DFT results

compound; space group; system; observed; theory; remark; result
Ge1 Si5; Imm2; -; -; DFT-PBEsol; -; "G_Hill 60.18 GPa; Hill-averaged Young's modulus 147.5 GPa; Poisson's ratio (Voigt–Reuss–Hill average) 0.226; theoretical Vickers hardness (Hv, empirical model) 9.087 GPa; aggregate compressional wave velocity VP 7.674 km/s"
zinc-blende ZnS; -; -; band gap 3.8 eV (sphalerite, p-type); DFT-HSE06; -; calculated bandgap energy 3.39 eV
Nd3SnN; Pm-3m; -; -; DFT-PBEsol; -; E_f -1.09 eV per atom
Ag2 B1 In1 S4; I-4; under biaxial strain of +3% in the (001) plane; -; DFT-PBEsol; -; calculated bandgap energy 0.99 eV
Cd1 Hg3 Te4; P-4m2; in the unit cell of MgHg3Te4; -; DFT-PBEsol; without LO-TO splitting; top zone-centre optical mode 148 cm-1
I6 In1 Pb1 Sc1; P312; -; -; OFR2; -; calculated minimum vertical band gap 2.024 eV
hexagonal Mg3BN3; -; -; -; DFT-HSE06; -; calculated minimum vertical band gap 2.516 eV
Ba3GeS3O2; Cmm2; -; -; DFT-r2SCAN; -; "D_calc 4.284 g cm⁻³; mean NN distance 2.369 Å; cell parameter a 8.362 Å; unit-cell parameter b 9.332 Å; cell parameter along the c axis 6.088 Å; mean nearest-neighbour (NN) separation for oxygen 1.766 Å"